First-principles data

According to r2SCAN, Cs5Au3H (I4/mcm) (remark: without LO-TO splitting) has a top zone-centre optical mode of 629 1/cm. At the r2SCAN level, Cu$_2$ZnMnS$_4$ (I-42m, tetragonal) (remark: without LO-TO splitting) shows a top zone-centre optical mode of 343 1/cm. At the r2SCAN level, Sr3Al3TaSi2O14 (P321) (remark: without LO-TO splitting) shows a top zone-centre optical mode of 1001 1/cm. According to r2SCAN, NaEu(CO$_3$)$_2$ (Pmc2$_1$, orthorhombic) (remark: has imaginary modes; without LO-TO splitting) has a top zone-centre optical mode of 1504 1/cm. According to r2SCAN+rVV10, CuOsCl$_6$ (C2/m, monoclinic) (remark: without LO-TO splitting) has a top zone-centre optical mode of 364 1/cm. According to r2SCAN, orthorhombic PrIr₂B₂ (Fddd) (remark: without LO-TO splitting) has a top zone-centre optical mode of 800 1/cm. At the r2SCAN level, Nb$_2$TeO$_8$ (C2/m, monoclinic) (remark: without LO-TO splitting) shows a top zone-centre optical mode of 941 1/cm. According to r2SCAN, SrPt(PO$_4$)$_2$ (C2/c, monoclinic) (remark: without LO-TO splitting) has a top zone-centre optical mode of 1210 1/cm.